Relaxed structures from a DFT study of Ti on Hf's site next to interstitial H in HfO2 (Pca21)

They can include metastable forms, forms that only their symmetry keeps from distorting, and reference structures, such as a clean host or a free molecule. Many lattices were held, and may come from another functional. Learned potentials proposed many of the starting structures, and made any amorphous part.

A supercell with the defect (1 H, 47 Hf, 96 O and 1 Ti atoms, charge -3, net moment 2 μB), relaxed in HSE06:
145
Lattice="-5.2461 -10.0602 5.0588 -5.2461 5.0301 -10.1176 5.2461 -5.0301 -10.1176" pbc="T T T"
Hf -0.185 -1.169 -17.789
O -1.412 -4.848 -16.427
O -1.41 0.196 -16.436
O -3.318 -2.876 -15.852
O -0.691 -2.157 -15.865
Hf -2.441 -6.22 -15.169
Hf 0.173 -3.84 -15.183
Hf -2.433 -1.168 -15.181
O -3.829 -5.221 -13.906
O -1.208 -4.836 -13.912
O -3.833 -0.178 -13.943
O -1.209 0.174 -13.914
O -4.537 -7.878 -13.353
O -1.91 -7.195 -13.363
O -1.919 -2.169 -13.353
O -4.539 -2.871 -13.339
O 0.708 -2.867 -13.349
Hf -2.784 -8.876 -12.631
Hf -5.424 -6.21 -12.642
Hf -0.156 -6.191 -12.646
Hf -2.798 -3.854 -12.638
Hf 2.446 -3.879 -12.645
Hf -0.178 -1.174 -12.638
Hf -2.838 1.177 -12.617
O -4.027 -10.259 -11.401
O -1.416 -9.87 -11.372
O -4.027 -5.236 -11.378
O 1.216 -5.197 -11.423
O 3.874 -4.866 -11.382
O -1.406 -4.847 -11.387
O -3.937 -0.281 -11.425
O -1.373 0.215 -11.392
O -3.328 2.227 -10.907
O -3.33 -7.9 -10.82
O -5.937 -7.206 -10.829
O -0.727 -7.199 -10.839
O -3.305 -2.903 -10.804
O 1.931 -2.862 -10.837
O -5.951 -2.219 -10.814
O -0.701 -2.171 -10.842
Hf -2.455 -11.244 -10.116
Hf -5.084 -8.916 -10.127
Hf 0.141 -8.887 -10.09
Hf -2.453 -6.203 -10.117
Hf -5.07 -3.868 -10.102
Hf 0.185 -3.88 -10.133
Hf -2.475 -1.147 -10.133
Ti -5.074 1.143 -10.083
Hf 2.982 -6.262 -10.039
H -5.602 3.669 -9.623
O -3.845 -10.256 -8.859
O 1.383 -5.249 -8.881
O -1.222 -4.841 -8.864
O -1.221 0.194 -8.885
O -1.248 -9.881 -8.837
O -3.837 -5.241 -8.838
O -6.453 -4.858 -8.847
O 3.926 -4.63 -8.799
O -3.842 -0.259 -8.818
O -6.565 0.178 -8.821
O -1.923 -12.23 -8.284
O -4.54 -7.903 -8.296
O -7.14 -7.21 -8.316
O -1.918 -7.206 -8.317
O -4.559 -2.879 -8.3
O 0.706 -2.852 -8.348
O -7.166 -2.203 -8.291
O -1.919 -2.171 -8.311
O 0.663 -7.937 -8.24
O 3.257 -7.162 -8.185
O -4.512 2.154 -8.156
Hf -0.185 -11.248 -7.573
Hf -2.8 -8.888 -7.583
Hf 2.432 -8.927 -7.579
Hf -5.419 -6.209 -7.573
Hf -0.17 -6.205 -7.597
Hf -8.048 -3.879 -7.577
Hf 2.42 -3.851 -7.6
Hf -2.808 -3.845 -7.592
Hf -0.179 -1.166 -7.619
Hf -5.428 -1.14 -7.625
Hf -2.83 1.184 -7.616
O -9.302 -5.248 -6.353
O -1.387 0.213 -6.36
O 1.215 -10.258 -6.311
O -4.017 -10.248 -6.329
O -1.405 -9.875 -6.314
O -4.036 -5.209 -6.303
O 1.21 -5.214 -6.346
O -6.664 -4.851 -6.317
O -1.418 -4.842 -6.33
O -4.048 -0.178 -6.332
O -0.7 -2.169 -5.856
O -0.701 -12.245 -5.751
O -3.317 -7.874 -5.781
O -5.936 -7.189 -5.766
O -0.695 -7.191 -5.773
O -8.584 -2.875 -5.774
O 1.92 -2.855 -5.796
O -3.341 -2.839 -5.823
O -5.944 -2.171 -5.754
O -3.284 2.133 -5.716
Hf 0.168 -13.969 -5.052
Hf -5.064 -8.878 -5.065
Hf -7.706 -6.227 -5.063
Hf 0.167 -3.853 -5.075
Hf -2.458 -1.144 -5.138
Hf -2.439 -11.241 -5.045
Hf 0.18 -8.866 -5.043
Hf -2.444 -6.175 -5.014
Hf -5.031 -3.841 -5.01
O -3.837 -10.227 -3.815
O -1.202 -9.866 -3.795
O -9.037 -5.161 -3.798
O -3.789 -5.185 -3.756
O -6.425 -4.823 -3.776
O -1.16 -4.841 -3.79
O -3.832 -0.189 -3.82
O -1.223 0.199 -3.815
O -1.918 -2.181 -3.478
O 0.749 -2.817 -3.352
O -4.532 -7.874 -3.251
O -7.147 -7.187 -3.251
O -1.898 -7.229 -3.27
O -1.958 -12.156 -3.199
O -4.5 -2.838 -3.197
Hf -0.217 -1.217 -2.576
Hf -2.787 -8.888 -2.528
Hf -5.38 -6.168 -2.522
Hf -0.162 -6.186 -2.488
Hf -2.658 -3.701 -2.354
O -4.034 -10.251 -1.289
O -1.412 -9.882 -1.259
O -1.48 -5.017 -1.303
O -4.056 -5.175 -1.232
O -1.056 -2.472 -1.211
O -3.338 -7.891 -0.736
O -5.934 -7.18 -0.703
O -3.396 -2.838 -0.586
Hf -2.447 -11.253 0.007
Hf -5.069 -8.887 -0.013
Hf -2.463 -6.208 0.026
O -3.82 -10.225 1.227
O -3.895 -5.256 1.283
O -4.55 -7.9 1.816
